DFT results

ωB97M-V//r2SCAN+rVV10 gives the reaction Hf(NMe2)4 → HfC8H24N4(H)* (in which the surface's O-H bond parts, with what it took from the surface in brackets; Hf(NMe2)4 = tetrakis(dimethylamido)hafnium) at a full inhibitor layer of imidazole (bound by imidazole + OH* → C3H3N2* + H2O; 3.3 per nm²), less one molecule per cell, on OH-terminated amorphous HfO$_{2}$ (6.7 OH nm⁻²) (1.19 nm² cell) (remark: not checked against measurements; from a constrained structure, not a true saddle; one patch of a glass that a learned potential made) an E$_{TS}$ relative to the separated reactants of -1.60 eV.